1. bare TiN(100) surface, reaction Zr(NMe2)4 → C8H23N4Zr* + H* (by C-H scission, on the surface's metal atoms; Zr(NMe2)4 = tetrakis(dimethylamido)zirconium) at a full inhibitor layer of aniline (bound by aniline → C6H6N* + ½ H2; 4.5 per nm²), 1.78 nm² supercell, gas pressure 10 Pa: transition-state theory on r²SCAN+rVV10 (remark: not checked against measurements; a higher saddle may lie on the way; an unconfirmed saddle; its electronic state is in doubt; with estimated vibrations) Arrhenius E_a of the reaction from the adsorbed state at 250 °C 2.87 eV, log10 of the pre-exponential factor for the reaction from the adsorbed state in s⁻¹ at 250 °C 7.4, log10 of the forward rate constant from the adsorbed state (s⁻¹) at 250 °C -20.2
2. gas-phase electron-impact dissociative ionization e + AlH(PH3) → Al(PH3)⁺ + H + 2e: B2GP-PLYP-D3(BJ)//ωB97X-D3(BJ) (remark: not checked against measurements) thermochemical threshold E_th(0 K) 8.21 eV
3. hafnium in No. 194, interstitial H atom, ground-state configuration, H adjacent to 4 Hf: DFT-r2SCAN (remark: rough, from a coarse k-mesh) V_rel 3.3 Å3
4. HfBe5 in No. 191, r2SCAN-relaxed structure: HSE06 + Boltzmann transport with a constant mean free path (remark: the same calculation in r2SCAN missed its lab check) ordinary R_H at 295 K (H ∥ a, low-field limit, negative if electron-like) 4.54 ×10⁻¹⁰ m³/C, ordinary part of the weak-field Hall coefficient at 295 K for H//c (R_H < 0 if electron-like) 6.29 ×10⁻¹⁰ m³/C, ordinary Hall coefficient R_0 in the weak-field limit at 295 K, averaged over directions (negative for electron-like carriers) 5.13 ×10⁻¹⁰ m³/C
5. polar orthorhombic (Pca21) HfO2, (111) film at -1% biaxial strain, uniform polarization reversal with the polar and spacer layers swapping roles: DFT (LDA) (remark: the same calculation in r2SCAN+rVV10 missed its lab check; another path to the same state is lower; real films switch at far lower fields) intrinsic coercive field for forward switching, from the steepest slope of the energy path 16.9 MV/cm, homogeneous-switching coercive field from the path's steepest slope, backward 17.3 MV/cm
6. pristine am-InGaZnO4 surface, surface Zn atom (bonded to 3 O, and to N of the adsorbate; 1.6 Å below the adsorbate-free surface's top heavy atom) beside reacted SiH3(NMe2) (split into C2H8NSi (on O and Zn) and H (on Ga)), adsorbed at a surface density of 0.86 × 10¹⁴ per cm²: r²SCAN on r²SCAN+rVV10 geometries (remark: one small patch, and a learned potential made the glass; other products may be lower) atoms-in-molecules (AIM) charge on Zn in the ground state 1.28 e, net Bader charge of the core-ionized zinc atom, core-hole charge included 1.86 e
7. α-quartz silicon dioxide, pair made of an interstitial F atom and N substituting for O, charge +1, spin 1/2, about C1 symmetry, nucleus: F with 1 N at 1.33 Å, part of the defect, 1.33 Å from the atom with the most spin: DFT-HSE06 (remark: in a test radical the isotropic part was over 25% off the all-electron value) ¹⁹F hyperfine A-tensor eigenvalue with the smallest absolute value -139 MHz, ¹⁹F principal hyperfine coupling constant (intermediate in magnitude) -186 MHz, largest-magnitude ¹⁹F HFC tensor principal component 855 MHz, core-polarisation correction to a_iso(¹⁹F) -215 MHz
8. the aqueous cleavage of the Si-O bond of SiF3-OPO(OH)2 (a cluster model of phosphosilicate glass) by F⁻, 3 further explicit waters, etchant at 1 mol/L, associative path: ωB97M-V/SMD//B3LYP-D4 (remark: this method missed its lab check) Gibbs energy of the fourth transition state relative to the separated reactants (Si-O breaks and 2 H transfers, 25 °C) -56.5 kJ/mol, product-complex free energy at 25 °C, referenced to the free reactants -83.3 kJ/mol